[DFT (r2SCAN)] Y7Pd8PtBi8(0001) surface (space group R3m): specific surface energy = 1.16 J/m^2
[DFT (r2SCAN)] AgAlSnS4(001) surface (space group P4_122): specific surface energy = 0.50 J/m^2
[DFT (r2SCAN)] Ge2BAs (space group I-42d), (114) surface: specific surface energy = 1.25 J/m^2
[DFT-LDA] ScZnGa2(100) surface (space group P4/mmm): specific surface energy = 1.53 J/m^2
[DFT (r2SCAN)] Nd2Ni2In(211) surface (space group P4/mbm), non-spin-polarized: specific surface energy = 1.09 J/m^2
[DFT (r2SCAN)] AgHg2BS4(110) surface (space group I-42m): specific surface energy = 0.28 J/m^2
[DFT (r2SCAN)] Sc2Pt3Si5(121) surface (space group Ibam): specific surface energy = 1.24 J/m^2
[DFT (r2SCAN)] Mg3Ni2Ga(100) surface (space group Fd-3m), non-spin-polarized: specific surface energy = 1.40 J/m^2